Computed values

At the PET-OMat-S (machine-learned potential) level, TiV2NbO8 (Cmm2) ([001] axis strained uniaxially by -2%) shows an average volume per atom of 11.0 Å³ per atom.
At the MEAM (force field) level, CrFe2Co2Ni7 (P-4m2) shows an average volume per atom of 11.2 Å³ per atom.
At the PET-OMAD-S (machine-learned potential) level, Ruddlesden-Popper Ba2ZrS4 shows an average volume per atom of 27.1 Å³ per atom.
At the MACE-MPA-0+D3(BJ) (machine-learned potential) level, ZrSe2 (P-3m1) ([1-100] axis strained uniaxially by +1%) shows an average volume per atom of 24.8 Å³ per atom.